Simulation summary

r2SCAN+rVV10 run on fluorinated (-111) surface of monoclinic HfO2 with 18.3 F atoms per nm², Ta atom (bonded to 5 Cl, and to F of the surface) of intact adsorbed TaCl5, θ = 0.76 nm⁻² (remark: the surface is metastable, as it has a lower form; partly dissociated, with a bond stretched by over 18%; a bond of the surface opens) finished: minimum Ta–Cl bond length = 2.24 angstrom, largest bonded Ta–Cl distance = 2.74 angstrom, tantalum–fluorine bond distance to the surface = 2.07 angstrom, vertical offset Δz from the highest non-H atom of the pre-adsorption surface = 2.1 angstrom